DFT results

* (100)-oriented δ-ZnCl2 surface, reaction Zn* + NMe3(g) → Zn(NMe3)* at a top Zn atom (originally bonded to 4 Cl), 1.82 nm² cell: ωB97M-V//r²SCAN+rVV10 (remark: not checked against measurements) energy of reaction for ligand uptake -0.98 eV
* La-doped wurtzite Al0.75Sc0.25N with La on 8.33% of cation sites, stress-free, one quasi-random Al32Sc12La4N48 cell, lowest unconstrained path found for polarization reversal in 48 formula units: HSE06 on r²SCAN+rVV10 geometries theoretical energy band gap (at the transition state) 3.5 eV
* the intermediate in the aqueous oxidation of the Si-Si bond of Si(SiH3)(CH3)(OH)-SiH3 (a cluster model of silicon with carbon) by peracetic acid, 3 further explicit waters, etchant at 1 mol/L, multistep oxidation; at this point: adduct: B3LYP-D4/C-PCM silicon–silicon separation along the bond to the leaving group 2.360 Å
* reaction Mo(OH)* → Mo* + OH* on Mo/N-terminated β-Mo2N(001): RPBE//rev-vdW-DF2 (remark: this method puts whole depositions too far uphill) energy of reaction with all species adsorbed separately 0.99 eV
* AlSb (space group F-43m), Cd_Al at the (111) intrinsic stacking fault, charge -1, relative to its site in the bulk on the polar fault's lower-energy side: PBEsol on rescaled r²SCAN geometries (VASP) (remark: not checked against measurements; uncertain by about 0.005 eV from the potential step across the fault) site energy at 0.5 Å from the fault center toward the cation face (hexagonal stacking) -0.007 eV, E_site (hexagonal stacking, 3.1 Å from the fault midplane toward the anion face) -0.011 eV
* amorphous InGaZnO4 of low density (4.75 g/cm³), O vacancy (charge +1; the missing O was bonded to 1 In and 2 Ga; nearest metals In at 1.7 Å, Ga at 1.8 Å, Ga at 2.3 Å, Ga at 3.2 Å and Ga at 3.6 Å): LAK on r²SCAN geometries (remark: not checked against measurements; a learned potential made the glass; this form is never the stable one in HSE06) rms width of the whole ESR spectrum from In, Ga and H hyperfine coupling 169.3 mT, standard deviation of the full EPR spectrum due to In, Ga and H hyperfine splittings excluding the largest-contributing nucleus 55.6 mT, normalized participation ratio of the spin density (~170-atom cell) 0.054
* α-quartz SiO2 (space group P3221), P on Si's site next to S on O's site, charge +1: r²SCAN (remark: such values missed their lab check) initial-state Si 2p core-level binding energy shift relative to the pristine crystal for an atom 3.6 Å from the defect center 1.34 eV, initial-state O 1s ΔBE referenced to the defect-free host (1 atom, distance to defect center 3.8 Å, algebraic minimum over 2 nonequivalent sites at that distance) 0.62 eV, O 1s BE shift vs. defect-free bulk in the initial-state approximation (single atom 3.8 Å from the defect centre, higher-valued of 2 environments at this distance) 0.69 eV
* Sr-doped monoclinic Hf0.5Zr0.5O2 (P21/c) with Sr on 9.38% of cation sites and charge-compensating vacancies on 4.69% of O sites, stress-free, one quasi-random Zr15Hf14Sr3O61 cell: r²SCAN εr^S (static, mean) 19.6, ε_min^S (static, smallest principal value) 16.9, median principal value of the static relative permittivity tensor, constant strain 20.0, highest principal component of the static clamped-strain permittivity 22.0
* polar orthorhombic (Pca21) HfO2 with 6.25% Si on the cation sites, the dopants filling adjacent cation planes in turn, normal to the b axis, stress-free, Hf30Si2O64 cell, single domain, axis 1 the long one and 3 along the polarization as counted from fluorite: r²SCAN+rVV10 (remark: linear only in small strains) clamped-ion piezoelectric constant e33 0.56 C m⁻², e33 (internal-strain contribution) -2.54 C m⁻², clamped-ion elastic stiffness constant c33 470 GPa
* gaseous SnCl2(NEtMe), name: dichloro(ethylmethylamido)tin: r²SCAN-D4//ωB97X-D3(BJ) (remark: not checked against measurements; the ion is at best metastable) adiabatic ionisation energy 8.03 eV
* hydroxylated m-HfO2(001) at a bridging OH coverage of 7.6 nm⁻², surface Hf atom (bonded to 6 O, and to O of the adsorbate; 1.1 Å below the adsorbate-free surface's top heavy atom) beside the adsorbed product of the step O-Hf(NEtMe)3* + H2O → O-Hf(NEtMe)2(OH)* + HNEtMe (earlier: Hf(NEtMe)4 binds at O-H and loses NEtMe as HNEtMe), coverage 0.95 per nm²: PBEsol ΔSCF on r²SCAN+rVV10 geometries (remark: its lab check passed, but had no case like this; its calibration, in a metal, may not carry over; the product may have lower forms; less sure for a transition metal in a compound) Hf 4f7/2 XPS binding energy referred to the vacuum level of the surface before adsorption and calibrated to a single measured peak 20.91 eV
* bare Si(100), with buckled dimers (p(2×2)), N atom (in C9H24HfN3; bonded to 2 C and Hf; one of 2 alike) of the adsorbed product of the step Hf(NEtMe)4 → Hf(NEtMe)3* + NEtMe*, coverage 0.85 per nm²: PBEsol ΔSCF on r²SCAN+rVV10 geometries (remark: not checked against measurements; the product may have lower forms) EB(N 1s) − EB(N 1s of N bonded to 2 C and one Hf in gaseous TEMAH) 0.58 eV
* Ir(111) surface with a 1/4 ML (2×2) oxygen overlayer in fcc hollow sites, surface O atom (bonded to Ir, and to C and Al of the adsorbate; 0.9 Å above the adsorbate-free surface's top heavy atom) beside reacted AlEt3 (split into C4H10Al (on Ir and O) and C2H5 (on O)), coverage 0.98 per nm²: r²SCAN on r²SCAN+rVV10 geometries (remark: other products may be lower) atoms-in-molecules (AIM) charge on O in the ground state -1.27 e, QTAIM charge of O in the presence of the core hole, including the hole's charge -0.79 e
* W(110)/a-SiO2/W(110) MIM stack with an additional O areal density of 1.8 nm⁻², interface 1: LAK (remark: one small model of the interface; the same calculation in HSE06 failed its lab check on electron barriers) p-type Schottky barrier height (Fermi level to oxide VBM) 3.95 eV
* gas-phase ion-pair process e⁻ + As(OH)2 → As(OH)⁺ + OH⁻ + e⁻: r²SCAN-D4//ωB97X-D3(BJ) (remark: not checked against measurements) reaction threshold energy from thermochemistry at 0 K 10.40 eV
* clean W(110), reaction Ru(EtCp)2 → C14H17Ru* + H* (by C-H scission; Ru(EtCp)2 = bis(ethylcyclopentadienyl)ruthenium) at a full inhibitor layer of acetic acid (bound by AcOH → C2H3O2* + ½ H2; 7.4 per nm²), 1.48 nm² cell, gas at 10 Pa: transition-state theory on rev-vdW-DF2//r²SCAN+rVV10 (remark: not checked against measurements; from a constrained structure, not a true saddle; the final products' energy is unknown; the inhibitors move aside, over an unknown barrier; with estimated vibrations) log10(net TOF / s⁻¹) at 150 °C, without competing reactions -38.6, log10(net TOF / s⁻¹) at 250 °C, without competing reactions -31.6, log10(net TOF / s⁻¹) at 350 °C, without competing reactions -26.7